Calculated properties

gas-phase silylation Ru(CH3)Cp(CO)2 + SiH4 → Ru(SiH3)Cp(CO)2 + CH4; PBE0-D3(BJ)//ωB97X-D3(BJ) (remark: not checked against measurements); H(products) − H(reactants) at 298 K: -135.3 kJ/mol
Ge wet-etch step modeled by Ge-Ge cleavage of the Ge(GeH3)(OH)2-GeH3 cluster with H3PO4 in water, 3 additional explicit water molecules, 1 M etchant, associative mechanism; PBE0-D3(BJ)/SMD//B3LYP-D4 (remark: this method missed its lab check; the change with temperature is unreliable; ωB97M-V's barriers for Ge and SiGe are far above those from measured etch rates); log10 of the pseudo-first-order Eyring rate constant per bond in s⁻¹ at 80 °C and 1 mol/L etchant: -8.9; log10 of the pseudo-first-order Eyring rate constant per bond in s⁻¹ at 160 °C and 1 mol/L etchant: -7.1
product complex of the gas-phase protolysis RuCp2 + HCl → RuCpCl + CpH, spin-zero state; PW6B95-D3(BJ)//ωB97X-D3(BJ) (remark: not checked against measurements); relative enthalpy at 298 K (vs. separated reactants): 53.8 kJ/mol
MoP (space group P-6m2), free-standing 1.12 nm thick (10-10) film, 8 atomic layers, unlike faces with the top one P-terminated, with 9.7 N atoms/nm² adsorbed in an ordered layer on the top face, 300 K, current along [0001]; RPBE on rescaled r²SCAN geometries (remark: not checked against measurements); ballistic conductance per unit width: 8.78 G₀/nm; Sharvin conductance per unit cross section GSh/A: 0.603 ×10¹⁵ S/m²; ballistic conductance per unit area relative to bulk: 0.819; conductivity relative to bulk at the same constant relaxation time: 0.768; fraction of the adsorbate-free film's ballistic conductance along the same lattice direction: 1.04
the aqueous cleavage of the Si-O bond of Si(CH=CH2)(OH)2-OSiH3 (a cluster model of a low-k film or a silane's monolayer) by H3PO4, 3 further explicit waters, etchant at 1 mol/L, an alternative to the lowest path found, associative path; PBE0-D3(BJ)/SMD//B3LYP-D4 (remark: this method missed its lab check); free energy of activation ΔG_act (25 °C, max. rise from reactants or any prior minimum): 83.8 kJ/mol
the reaction NH3* + Cl* → NH2* + HCl* on Al/Rh-terminated RhAl(110); optB88-vdW//rev-vdW-DF2 (remark: the same calculation in rev-vdW-DF2 missed its lab check; only an estimate, as no saddle converged); activation energy Ea (reference: reactants adsorbed separately): 1.47 eV
Al substituting for Si at the (211) twin boundary in C11b MoSi2, substituting for Si 1.2 Å from the boundary plane, one solute atom per 0.85 nm²; DFT-r2SCAN (remark: not checked against measurements); solute binding energy relative to a substitutional site in bulk MoSi2, negative if bound: -0.07 eV
a free-standing (001) film of 6 cation layers cut from monoclinic (P21/c) HfO2, 2×1 cell, bare, doped with 1 Si for Hf per 53 Å² cell, dopants in the outermost cation layer; r²SCAN+rVV10 (remark: not checked against measurements; includes a lasting rearrangement of the host); mean Si ECoN: 3.9; average bond length around silicon: 1.647 Å; average q_Bader(Si): 3.19 e; average change in bond vectors far from the dopants: 0.02 Å
a free-standing (101) film of 8 cation layers cut from polar orthorhombic (Pca21) HfO2, polar axis c, with 3 H2O taken up on each face and 1 × (H⁺ taken off on the positive face and H⁺ added on the negative face) per 36 Å² cell; r²SCAN+rVV10 (remark: not checked against measurements); polar displacement at the film centre normalised to bulk, projected on the bulk polarisation direction: 105 %; absolute in-plane polar displacement of the cations with respect to the anions at mid-film: 0.203 Å; out-of-plane cation displacement relative to the anions at the slab centre (towards the positive face): 0.225 Å
gaseous Al(CH3CH(CH3)O)(CH3)2, 10 Pa diluted in 100 Pa N2; unimolecular rate theory on r²SCAN-D4//PBE0-D3(BJ) (remark: the same calculation in ωB97M-V missed its lab check on main-group rates); log10 of the total unimolecular decomposition rate constant in s⁻¹ at 100 °C, one-step channels: -7.1; log10 of the total unimolecular decomposition rate constant in s⁻¹ at 200 °C, one-step channels: -1.9; log10 of the total unimolecular decomposition rate constant in s⁻¹ at 300 °C, one-step channels: 1.6; log10 of the total unimolecular decomposition rate constant in s⁻¹ at 400 °C, one-step channels: 3.4; temperature giving a total first-order rate constant of 0.01 s⁻¹ for one-step unimolecular decomposition: 200 °C
interstitial O at the coincidence interface of Si-terminated CoSi2(111) with two sheets of graphene, one solute atom in 1.10 nm², cells matched 3:7 at the surfaces, in-plane twist 10.9°, graphene strains 0.1% and 0.1%; RPBE+D4 (remark: the same calculation in r2SCAN missed its lab check; an idealized interface, with no sites tried inside the graphene); Rice-Wang change in work of separation per solute atom, solute on the CoSi2 fracture surface (negative if embrittling): -0.12 eV
amorphous InGaZnO4 of low density (5.53 g/cm³), Zn atom (neighbours O at 1.89, 1.94, 2.07, 2.19 and 2.37 Å; nearest metal Ga at 2.92 Å; 3.93 Å from the defect) at interstitial H (charge 0; as H on metal; nearest metals Zn at 1.7 Å, Zn at 1.8 Å, Ga at 3.1 Å, Zn at 3.4 Å and Ga at 3.6 Å); DFT-r2SCAN (remark: a learned potential made the glass; the structure isn't a minimum in HSE06; this form is never the stable one in HSE06); s-like net spin within the atom's PAW radius: -0.003 electrons; p spin population ρp inside the atom's PAW sphere: -0.001 electrons; nd↑ − nd↓ in the atom's PAW sphere: 0.018 electrons
CSi (space group P63mc, no. 186), bismuth substituting for silicon at a (0001) quadruple Shockley-type stacking fault, (4,4) in Zhdanov notation,, 4H, Zhdanov symbol read toward the Si-face, q = +1, referenced to its hexagonal site in bulk on the low-energy side of the polar stacking fault; PBEsol on rescaled r²SCAN geometries (VASP) (remark: not checked against measurements; uncertain by about 0.01 eV from the potential step across the fault); relative defect energy ΔE at a hexagonal (h) site 0.9 Å from the fault mid-plane towards the anion-polar face: 0.125 eV; E_seg (cubic stacking, 1.6 Å from the fault midplane toward the cation face): 0.197 eV
initially clean amorphous Al2O3 after adsorption of 14.4 HCl/nm², 1.11 nm² supercell; r²SCAN+rVV10 (remark: a rebuilt layer, which a real surface needn't reach; one patch of a glass that a learned potential made); mean Bader charge before modification of surface O bonded to 1 H of the added atoms: -1.71 e; Q_Bader (mean, after modification) of surface O bonded to 1 added H: -1.52 e; mean interatomic distance, prior to modification, along the O–Al back bonds that stay intact, for surface O binding 1 added H: 1.773 Å; mean O–Al back-bond length after modification, intact back bonds of surface O bonded to 1 added H: 1.826 Å
shorted Al0.67Sc0.33N thin-film capacitor (wurtzite structure, (0001) orientation) with WN(0001) electrodes terminated by tungsten, 8-cation-plane alloy film, zigzag-chain minority-cation order, NiAs-type WN strained to match, abrupt contacts, single-domain state; RPBE on r²SCAN+rVV10 geometries (remark: the same calculation in r2SCAN+rVV10 missed its lab check; includes any change in the interface's bonding); electron barrier with polarization pointing away from the electrode minus that with it pointing toward the electrode: -0.88 eV
pair of neutral N and As atoms in vacuum, classical trajectories on the repulsive branch of the lowest potential curve found, at the stated c.m. energy; scalar-relativistic MP2 (remark: not checked against measurements); σm at 100 eV: 2.39 Å²; σm at 300 eV: 1.36 Å²